[r2SCAN+U+rVV10] Fe1 I6 Mn2 (space group C2/m, no. 12): calculated band gap = 2.4 eV
[hybrid DFT (HSE06)] CuMn2(PO4)3 (space group P-1): calculated band gap = 2.5 eV
[hybrid DFT (HSE06)] Hf1 K2 Se6 Y2 (space group C2/m, no. 12): calculated band gap = 2.4 eV
[hybrid DFT (HSE06)] beta-Zn2(SeO3)Cl2: calculated band gap = 5.7 eV